Simulation summary

r2SCAN predicts that TiCu4SiSe2Te4 in Cm (remark: doubtful: the cell and its end members may not have kept one structure) has a ΔH_mix relative to Cu2TiSeTe2 (Cmc21) and Cu2SiSeTe2 (Cmc21) of 62.77 meV per atom.